| Formula | Space group | System | Theory | Remark | Result |
|---|---|---|---|---|---|
| Zr<sub>2</sub>Zn | I4/mmm | structure optimized with r2SCAN | r²SCAN | the lattice has imaginary phonons at 295 K in one or more functionals | mean Fermi velocity 4.03 ×10⁵ m/s |
| solid In(C5H10NOS)(Et)2 (C5H10NOS has SMILES CCN(CC)C(=O)[S-]) | - | molecules joined by long bonds, space group P21/c, 4 formula units per primitive cell | rev-vdW-DF2 | this method missed its lab check on differences between like compounds; this functional's sublimation energies depend on the pseudopotentials | static sublimation energy (no vibrations) 128.0 kJ/mol; sublimation enthalpy at 298 K 123.6 kJ/mol; energy to separate the crystal into unrelaxed molecules 159.4 kJ/mol; energy change of a free molecule on relaxing from its shape in the crystal -31.4 kJ/mol |
| H-loss channel forming ZrH<sub>2</sub>Cl⁻ in DEA to gaseous ZrH<sub>3</sub>Cl | - | - | CCSD(T)//ωB97X-D3(BJ) | not checked against measurements; a ground state's spin is unsure | thermochemical threshold energy at 0 K 2.02 eV |
| substrate-free 1L 2H-WS<sub>2</sub> containing an intralayer N interstitial | - | - | HSE06 | the same atoms are lower as another defect; a charge is only barely stable; such values missed their lab check | transition level above valence band (+1/0) 0.04 eV; transition level below conduction band (+1/0) 2.32 eV; transition level relative to the vacuum level (+1/0) -6.07 eV |
| the gas-phase ion-pair formation e⁻ + YO(OH) → YO⁺ + OH⁻ + e⁻ | - | - | B2GP-PLYP-D3(BJ)//ωB97X-D3(BJ) | not checked against measurements | thermochemical threshold energy at 0 K 8.93 eV |
| gas-phase reaction Ga(NH2)2(NMe2) → Ga(NH2)2 + NMe2 | - | - | a collision-limit estimate on PBE0-D3(BJ) | not checked against measurements | log10 of an upper bound on the high-pressure rate constant in s⁻¹ (200 °C) -13.8; log10 of an upper bound on the high-pressure rate constant in s⁻¹ (300 °C) -8.1; log10 of an upper bound on the high-pressure rate constant in s⁻¹ (400 °C) -4.0 |
| amorphous SiO2 with 4.1 Si-CH3 per nm² | - | O atom (bonded to C and Si of the surface) of reacted atomic O (turned into CH3O (with CH3 from the slab, on Si)), coverage 0.69 per nm² | r2SCAN+rVV10 | one small patch, and a learned potential made the glass; other products may be lower | bond length O-C (to the surface) 1.42 Å; bond length O-Si (to the surface) 1.62 Å; height above the adsorbate-free surface's top heavy atom -0.8 Å |
| SiH<sub>3</sub>Cl(a) → SiH<sub>2</sub>Cl(a) + H(a) on Si-terminated t-MoSi<sub>2</sub>(112) predosed to a coverage of 14.5 F atoms/nm² | - | 1.24 nm² surface supercell | harmonic transition-state theory on RPBE//rev-vdW-DF2 | the layer has a lower arrangement that the search missed; the surface itself rearranges; the layer rearranges into a higher form than its reference, and a lower one may exist; may include a further rebuilding of the surface | log10 of the reaction probability per collision from the gas (300 °C, if the layer doesn't block it) -22.2 |
| CuAl<sub>2</sub> (copper dialuminide) | I4/mcm | substrate-free layer, 1.1 nm thick, parallel to the (100) plane, atomic layers: 11, termination: Al on both faces, as-cut spacing to next Al layer: 1.09 Å, temperature: 300 K, transport direction: [001], projection: atomic spheres | r²SCAN | - | share of the ballistic conductance (layer 1 from the top, Al) 6.4 %; share of the ballistic conductance (layer 2 from the top, Al) 7.2 %; share of the ballistic conductance (layer 3 from the top, Cu) 15.8 %; share of the ballistic conductance (layer 4 from the top, Al) 6.0 %; share of the ballistic conductance (layer 5 from the top, Al) 6.3 %; share of the ballistic conductance (layer 6 from the top, Cu) 16.5 % |
| Si (silicon) | - | Zn<sub>Si</sub>–B<sub>Si</sub> complex, Q = 0, S = 1/2, point group ~Cs | HSE06 | the ground state is unsure; probably depends on the cell's size | net spin on all the B atoms 0.01 electrons; net spin on all the Si atoms 0.87 electrons; net spin on all the Zn atoms 0.12 electrons |
| Ge (germanium) | Fd-3m | tellurium replacing germanium at the intrinsic stacking fault on the (111) plane, charge state 0 | r2SCAN (VASP) | the charge may not stay on the guest | relaxation volume (far from the fault) 23.0 Å³ |
| single Sr atom on freestanding graphene containing a 21.8° tilt grain boundary composed of 5-7 rings | - | at the highest point of the minimum-energy path through the sheet | r2SCAN+rVV10 | - | distance from the sheet's mid-plane 0.06 Å; Bader charge of Sr 1.36 e; Hirshfeld moment of Sr 0.00 μB; net spin moment 0 μB; shortest Sr-C distance 2.04 Å; deformation energy of the sheet 10.86 eV |
| Al(CH<sub>3</sub>)<sub>2</sub>F(ads) → Al(CH<sub>3</sub>)<sub>2</sub>(ads) + F(ads) on the Mo(321) surface | - | - | optB88-vdW//rev-vdW-DF2 | the same calculation in rev-vdW-DF2 missed its lab check | activation barrier from the adsorbed reactant 0.17 eV; energy of the transition state relative to the gas-phase reactant -2.14 eV |
| indium zinc oxide (amorphous, 1 In per 1 Zn) | - | O atom (bonded to 2 In and 2 Zn; 3.18 Å from the defect) at interstitial H (charge +1; as a hydroxyl; nearest metals Zn at 2.3 Å, Zn at 2.5 Å, In at 2.6 Å, Zn at 2.9 Å and In at 2.9 Å) | LAK on r2SCAN geometries | such values missed their lab check; a learned potential made the glass | quadrupole coupling C_Q of ¹⁷O -1.97 MHz |
| gas-phase ion-pair formation e⁻ + CF3SO3H → CF3SO2⁺ (as loosely held pieces) + OH⁻ + e⁻ | - | parent molecule: trifluoromethanesulfonic acid | r2SCAN-D4//ωB97X-D3(BJ) | not checked against measurements | thermochemical threshold energy at 0 K 11.50 eV |
| amorphous InGaZnO4 (cooled at 270 K/ps) | - | In atom (bonded to 6 O; 3.82 Å from the defect) at interstitial H (charge -1; as H on metal; nearest metals In at 1.8 Å, In at 1.9 Å, In at 2.6 Å, Zn at 3.2 Å and In at 3.6 Å) | HSE06 on r2SCAN geometries | such values missed their lab check, which had only other elements; a learned potential made the glass; usually not the lowest form at this charge | quadrupole coupling C_Q of ¹¹⁵In -194 MHz |